Simulation summary

Formula & Space group & Case & Functional & Remark & ΔE relative to the I-42m configuration [meV per atom] \\
\hline
AgCd2AlSe4 & Pmm2 & - & DFT (LDA) & doubtful: it includes the strain energy of another functional's geometry & 54.60 \\
Cd3HgTe4 & Pmm2 & - & DFT-r2SCAN & - & -0.430 \\
Cu2GaMnSe4 & C2 & - & SOGGA11 & doubtful: it includes the strain energy of another functional's geometry & -1.854 \\
MgCu2GeTe4 & Pmm2 & - & PBEsol+D3(BJ) & doubtful: it includes the strain energy of another functional's geometry & 21.06 \\
Cu2ZnGeS4 & P1 & - & DFT-HSE06 & - & 5.907 \\
K2HgSiTe4 & P42/mcm & P-42m configuration, 0% heteroatomic pairs & DFT-r2SCAN & - & 78.69 \\
AgCd2GaO4 & Aem2 & - & BLYP & doubtful: it includes the strain energy of another functional's geometry & 25.27 \\
Ag2CuSnTe4 & Aem2 & - & DFT (LDA) & doubtful: it includes the strain energy of another functional's geometry & -4.429 \\
MnFe3N4 & Pc & - & DFT-PBEsol & - & -5.278 \\
Cu2MoSe4 & C2 & - & r2SCAN+rVV10 & - & 90.23 \\
LiZn2ScO4 & I-4 & - & DFT-PBEsol & - & -0.764 \\
Ag3BiSe4 & Pmm2 & - & SevenNet-0 (machine-learned potential) & - & 16.42 \\
MgCdHg2Se4 & Pmm2 & - & TM & doubtful: it includes the strain energy of another functional's geometry & -0.144 \\
Mg2CuScS4 & Pmm2 & - & PET-OMAD-S (machine-learned potential) & - & 40.02 \\
Mg2CuGaSe4 & C2 & - & DFT-HSE06 & - & -0.891 \\
Cu2GaAlSe4 & C2 & - & Hartree-Fock & doubtful: it includes the strain energy of another functional's geometry & -26.09 \\
Ag2CdSnSe4 & Aem2 & - & DFT (LDA) & doubtful: it includes the strain energy of another functional's geometry & 60.37 \\
MgTl2HfTe4 & P42/mcm & - & DFT (LDA) & doubtful: it includes the strain energy of another functional's geometry & 69.62 \\
AgFe2GaTe4 & C2 & - & DFT-HSE06 & doubtful: it includes the strain energy of another functional's geometry & -0.137 \\
YLu3Cu4C4 & Amm2 & - & DFT-r2SCAN & - & 0.054 \\
Li3AgI4 & Pmm2 & - & DFT (LDA) & doubtful: it includes the strain energy of another functional's geometry & 0.143 \\
Ga2AlTe4 & Aem2 & - & WC & doubtful: it includes the strain energy of another functional's geometry & 20.54 \\
AgCd2AlS4 & C2 & - & DFT-r2SCAN & - & 9.429 \\
MgHg3Se4 & Pc & - & ωB97X & doubtful: it includes the strain energy of another functional's geometry & 0.624 \\